Calculated properties

Task: estimate the r2SCAN shifted to the HSE06 gap result for monoclinic Ra<sub>2</sub>TcF<sub>8</sub> in C2/m.
Answer: refractive index n (λ → ∞) 1.53, ion-clamped dielectric constant 2.33, optical constant n at 589 nm 1.54, zero-frequency electronic birefringence Δn(0) 0.032, optical birefringence at 589 nm 0.034 and Abbe's number 67